r2SCAN+rVV10 gives Y₄GeTe₃ (#65) a magnetic moment of 0.00 μB per atom.
r2SCAN+U+rVV10 gives LuWO₄ (#13) a magnetic moment of 0.00 μB per atom.
r2SCAN meta-GGA gives MgCo₂ (#227) a magnetic moment of 1.07 μB per atom.
r2SCAN meta-GGA gives La6TcO12 (R-3) (remark: the magnetic order is undecided) a magnetic moment of 0.05 μB per atom.
r2SCAN meta-GGA gives Sc₄SnN₃ (#194) a magnetic moment of 0.00 μB per atom.
r2SCAN meta-GGA gives SrGa₂O(BO₃)₂ (#167) a magnetic moment of 0.00 μB per atom.
r2SCAN+rVV10 predicts that NbTe₃ (#63) has a magnetic moment of 0.00 μB per atom.
r2SCAN meta-GGA predicts that Au₃Cd (#221) has a magnetic moment of 0.00 μB per atom.